| compound | functional | result |
|---|---|---|
| gas-phase reaction TiBr3I + HI → TiBr2I2 + HBr | ωB97X-D3(BJ) | bond length r(Ti–Br) (reactant 1, reacting bond) 2.30 Å; MBO(Ti–Br) for the reacting bond in the first reactant 1.24; Hirshfeld stockholder charge of the first reactant's titanium atom 0.27 e; length of the reacting H–I bond in the second reactant 1.61 Å; Mayer bond order (MBO) of the reactive H–I bond in the second reactant 0.99 |
| gas-phase reaction TiBr4 + PH3 → Ti(PH2)Br3 + HBr | ωB97X-D3(BJ) | bond length r(Ti–Br) (reactant 1, reacting bond) 2.30 Å; MBO(Ti–Br) for the reacting bond in the first reactant 1.24; Hirshfeld stockholder charge of the first reactant's titanium atom 0.30 e; length of the reacting H–P bond in the second reactant 1.42 Å; Mayer bond order (MBO) of the reactive H–P bond in the second reactant 0.98 |